DFT results

According to r2SCAN ΔSCF on r2SCAN+rVV10 geometries, a surface C atom (bonded to 3 H, and to F of the adsorbate; 0.9 Å below the adsorbate-free surface's top heavy atom) beside reacted F2 (split into F (on Si) and CH3F (with CH3 from the slab, with no bond to the surface)) on α-cristobalite SiO<sub>2</sub>(101) slab terminated by 2.4 Me3SiO and 2.4 OH groups per nm² of surface (coverage 0.61 per nm²) (remark: its lab check passed, but had no case like this; one of several forms of this termination; other products may be lower) has a core-level C 1s binding energy (from the vacuum level of the adsorbate-free surface, calibrated to one measured line) of 292.11 eV. At the HSE06-D3//r2SCAN+rVV10 level, HexSH adsorbed on Si(100)-(2×1), with one OH and one H on each dimer, and every OH on the same side of the row (coverage 0.85 per nm², intact) (remark: not checked against measurements) shows an adsorption energy (negative if bound) of -0.83 eV. According to harmonic transition-state theory on optB88-vdW//rev-vdW-DF2, the reaction RuO4* → RuO3* + O* on Al-terminated RuAl(100) precovered with 6.5 CH3 per nm² (1.07 nm² cell) (remark: the same calculation in rev-vdW-DF2 missed its lab check on clean surfaces' barriers; the barrier may be too high, as the path starts above the reactants' lowest state; the saddle has no imaginary mode on a rigid slab; the layer rearranges into a higher form than its reference, and a lower one may exist; may be too fast, as any rise to the separated fragments isn't counted) has a log10 of the reaction probability per collision from the gas (300 °C, if the layer doesn't block it) of 0.0. According to r2SCAN+rVV10, HfO<sub>2</sub> (polar orthorhombic Pca2₁) doped with Sc on 6.25% of the cation sublattice and charge-balanced by vacancies on 1.56% of O sites ((111) film at +1% biaxial strain, one quasi-random Hf30Sc2O63 cell) has an effective coordination number of Sc of 6.2, a mean bond length of Sc of 2.140 Å, an effective coordination number of Hf of 6.7, a mean bond length of Hf of 2.134 Å, an effective coordination number of O of 3.4 and a mean bond length of O of 2.134 Å. According to r2SCAN+rVV10, (cyclopentadienyl)trimethoxohafnium adsorbed on clean Cu(111) (0.88 nm² cell) has a shortest distance from the molecule's Hf to the surface's Cu of 2.89 Å, a shortest distance from the molecule's O to the surface's Cu of 2.01 Å, an elongation of the molecule's most stretched Hf-O bond on adsorption of 8 % and a net Bader charge of the adsorbed molecule of -0.11 e. According to DFT (r2SCAN), a free-standing 0.63 nm diameter [111] nanowire of TiN [No. 225] (24 atoms per repeat, as Ti12N12) (remark: not checked against measurements; magnetic here, unlike the bulk, perhaps spuriously) has an excess energy over the bulk crystal (0 K) of 1.185 eV/atom and an excess energy per nominal surface area (0 K) of 3.14 J/m². At the DFT (LDA) level, Hf<sub>0.5</sub>Zr<sub>0.5</sub>O<sub>2</sub> (polar orthorhombic Pca2₁) doped with Bi on 18.8% of the cation sublattice and charge-balanced by vacancies on 4.69% of O sites (stress-free, one quasi-random Hf13Zr13Bi6O61 cell, lowest unconstrained path found for polarization reversal in 32 formula units) (remark: not checked against measurements) shows a switching barrier of 46.6 meV per formula unit. At the HSE06 on r2SCAN geometries level, Al on Ga's site at the perfect basal screw dislocation in GaN [P63mc] (Burgers vector 1/3⟨11-20⟩, line along ⟨11-20⟩, core structure: shuffle set, in the middle of a six-membered ring, one defect per 12.7 Å of line) (remark: the same calculation in r2SCAN missed its lab check in Si; only the best place tried, as it's hardly bound or is repelled) shows a binding energy to the dislocation (positive if they attract, charge 0) of -0.01 eV. According to PBE0-D3(BJ)//ωB97X-D3(BJ), e + MoOBr<sub>2</sub> → O + MoBr<sub>2</sub>+ + 2e (dissociative ionization, gas phase) (remark: not checked against measurements) has a thermochemical threshold energy at 0 K of 14.84 eV. According to PBE0-D3(BJ)//ωB97X-D3(BJ), the gas-phase dissociative ionization e⁻ + Hf(OtBu)2 → Hf(OtBu) + OtBu⁺ (rearranged) + 2 e⁻ (remark: not checked against measurements) has a thermochemical threshold energy at 0 K of 11.05 eV. According to harmonic transition-state theory on RPBE//rev-vdW-DF2, *BBB → *B2 + *B over Rh(211) (remark: the surface itself rearranges; the saddle has no imaginary mode on a rigid slab) has a log10 of the forward rate constant in s⁻¹ (200 °C) of 7.2, a log10 of the forward rate constant in s⁻¹ (300 °C) of 8.1 and a log10 of the forward rate constant in s⁻¹ (400 °C) of 8.9. At the r2SCAN with semicore states level, an In atom (bonded to 5 O at 2.08 to 2.23 Å) in amorphous In<sub>2</sub>O<sub>3</sub> (defect-free, quenched sample 3) (remark: such values missed their lab check, which had only other elements; a learned potential made the glass) shows a quadrupole coupling C_Q of ¹¹⁵In of -161 MHz. At the RPBE//rev-vdW-DF2 level, the H<sub>2</sub>O + Br → HBr + OH reaction with all species adsorbed on Mo(321) (remark: not checked against measurements) shows a reaction energy (each species adsorbed separately) of 1.11 eV. According to a collision-limit estimate on PBE0-D3(BJ), the gas-phase reaction Mo(NtBu)2Br2 → Mo(NtBu)2Br + Br (remark: not checked against measurements) has a log10 of an upper bound on the high-pressure rate constant in s⁻¹ (200 °C) of -21.1, a log10 of an upper bound on the high-pressure rate constant in s⁻¹ (300 °C) of -14.3 and a log10 of an upper bound on the high-pressure rate constant in s⁻¹ (400 °C) of -9.6. According to HSE06-D3(BJ)//r2SCAN+rVV10, the reaction SiH2Cl* → SiH2* + Cl* (decomposition of an adsorbed fragment; the group's Cl moves to a surface Si atom that is three or more bonds from its site, and its Si atom bonds to a surface Si atom that is two bonds from its site) at the two atoms of one dimer (Si-SiH2Cl and Si-Cl) on otherwise clean silicon (001)-2×1 surface with one germanium atom just beneath the site (2.36 nm² cell) (remark: not checked against measurements; a state with two lone dangling bonds may have a lower, spin-polarized form) has a reaction energy of -0.62 eV. At the ωB97M-V/C-PCM//B3LYP-D4 level, the aqueous cleavage of the Si-O bond of Si(CH2NH2)(OH)2-OSiH3 (a cluster model of a low-k film or a silane's monolayer) by acid hydrolysis with H3O⁺ (3 further explicit waters, etchant at 1 mol/L, associative path) (remark: this method missed its lab check; in ωB97M-V/SMD it lies below a neighboring minimum, so is no barrier from that side) shows a Gibbs energy of the first transition state relative to the separated reactants (Si-O forms and 2 H transfers, 25 °C) of -15.7 kJ/mol and a Gibbs energy of the second transition state relative to the separated reactants (Si-O breaks and H transfer, 25 °C) of -13.8 kJ/mol.